First-principles data

Calculations on Ba₄PtNi intermetallic (C2/m) with DFT-PBEsol (remark: without LO-TO splitting) yield a highest-frequency Γ mode without LO–TO splitting of 111 cm^-1.
With HISS, we obtain for C4H6N6O3 (C2/c) a calculated lowest direct bandgap of 3.947 eV.
With GW (G₀W₀@r2SCAN), we obtain for rubidium potassium silver antimonide (Rb₂KAg₃Sb₂) (R3̄m) (biaxially strained by -1% in the (101̄0) plane) a calculated lowest direct bandgap of 1.974 eV.
Calculations on lead tin telluride (PbSn₂Te₃) (P3̄m1) with SCAN (remark: doubtful: it includes the strain energy of another functional's geometry) yield an enthalpy of formation of -0.26 eV/atom.
With PET-OMAD-S (machine-learned potential), we obtain for tungsten aluminum molybdenum carbide (WAl₂Mo₂C₅) (R3m) a B0 of 260 GPa.
Calculations on ScIn2Ga2N5 (R3m) with hybrid DFT (HSE06) yield a calculated lowest direct bandgap of 1.627 eV.
Calculations on In6Ga2N (Fm-3m) with vdW-DF-cx (remark: doubtful) yield a DOS within ~0.2 eV of EF of 0.298 states/eV per atom.
With MACE-MPA-0 (machine-learned potential), we obtain for ZrV3N4 (Cmmm) an enthalpy of formation of -1.14 eV/atom.
With r2SCAN+rVV10, we obtain for K2NiF4-type MoSr₂O₄ a DOS within ~0.2 eV of EF of 0.336 states/eV per atom.
Calculations on CoAl6 (R-3m) (spins ferromagnetic) with MS-PBEl yield a DOS within ~0.4 eV of EF of 0.425 states/eV per atom, a spin polarisation in the vicinity of the Fermi level of -13.86 % and a maximum spin magnetic moment on a single atom of 0.822 μB.
Calculations on Ta₄TiCrFe₂ intermetallic (P4/mmm) (fixed Ta₄TiNbFe₂ cell) with DFT-PBEsol (remark: doubtful) yield a magnetocrystalline anisotropy K per atom (K > 0 for an easy axis) of -0.020 meV atom⁻¹ and a magneto-crystalline anisotropy energy (MAE) per volume (positive values favour an easy axis) of -0.206 MJ/m³.
With PET-OMat-S (machine-learned potential), we obtain for potassium indium gallium iodide (KIn₂GaI₄) (P2/m) an enthalpy of formation of -0.80 eV/atom.
Calculations on TiPtCo₂ intermetallic (P2₁/m) with DFT-PBEsol yield an enthalpy of formation of -0.46 eV/atom.
With optB86b-vdW, we obtain for MnCa₂O₃Br (P4/nmm) (remark: not the ground state) a DOS within ~0.4 eV of EF of 0.173 states/eV per atom, a spin polarisation in the vicinity of the Fermi level of 87.66 % and a maximum spin magnetic moment on a single atom of 3.460 μB.
With hybrid DFT (HSE06), we obtain for Al₂CoNi₂MnTi₂ (P4̄m2) a V/N of 12.3 Å³ per atom.
With DFT (r2SCAN), we obtain for scheelite-type LuVO4 (I41/a) (-1.2% biaxial strain in the (110) plane) a conduction-band effective mass of 2.31 m0.
With OFR2, we obtain for BiN₂F₅ (Immm) (biaxially strained by +3% in the (100) plane) a calculated lowest direct bandgap of 2.806 eV.
With DFT-PBEsol, we obtain for ordered Sn₀.₅Ge₃.₅C (I4̄m2) (-0.75% axial strain in the [100] direction) (remark: doubtful) a DOS within ~0.2 eV of EF of 0.148 states/eV per atom.
Calculations on BaCe₄Y₄ intermetallic (I4/mmm) with DFT (LDA) yield a DOS within ~0.2 eV of EF of 2.622 states/eV per atom.
With HISS, we obtain for MnPd₃Ni₁₂ intermetallic (P4/mmm) a calculated band gap of 0.00 eV.
Calculations on TaAg₂Cu intermetallic (P4/mmm) with DFT (LDA) yield a DOS within ~0.2 eV of EF of 0.552 states/eV per atom and a mean Fermi speed of 5.336 10⁵ m/s.
With PET-OMat-S (machine-learned potential), we obtain for LaPd₄Ag intermetallic (F4̄3m) a V/N of 18.8 Å³ per atom.
Calculations on SrAu2Ga2 (P4/nmm) (at 4 GPa) with hybrid DFT (HSE06) yield a DOS within ~0.2 eV of EF of 0.360 states/eV per atom.
With SevenNet-0 (machine-learned potential), we obtain for ordered Rb₀.₈K₀.₂H (R3̄m) an enthalpy of formation of -0.20 eV/atom.